DFT results

With PBEsol+D3(BJ), we obtain for Pb substituting for Al in InGa2AlO6 (space group R3) (1 in 4) (remark: doubtful: it includes the strain energy of another functional's geometry) a substitution energy of 6.70 eV.
With PET-MAD-S 1.6 (machine-learned potential), we obtain for the point defect S(Se) in PdTeSe (space group P3m1) (sublattice concentration 1/9) a substitution energy of 0.15 eV.
Calculations on the point defect As(Se) in rock-salt lead(II) selenide (space group Fm3̄m) (sublattice concentration 1/16) with LDA (remark: doubtful: it includes the strain energy of another functional's geometry) yield a substitution energy of 1.11 eV.
With rev-vdW-DF2, we obtain for the point defect As(S) (site 2 of 3) in TaPtS₃Se (space group P3m1) (sublattice concentration 1/12) (remark: doubtful: it includes the strain energy of another functional's geometry) a substitution energy of 1.06 eV.